Simulation summary

Crystal  Space group  System  Functional  Remark  Heat of formation [eV/atom]
MgAu₄CuAl₂  R3̄m, rhombohedral  -  vdW-DF-cx  doubtful: it includes the strain energy of another functional's geometry  -0.39
Nb5VIrAu  Pmm2  -  LDA  doubtful: it includes the strain energy of another functional's geometry  -0.23
Zr₂NbSe₆  C2/m, monoclinic  free-standing 2D crystal, 1L nanosheet  r2SCAN+D3(BJ)  -  -1.24
TiNiCuAl  F4̄3m, cubic  -  PET-OMat-S (machine-learned potential)  -  -0.49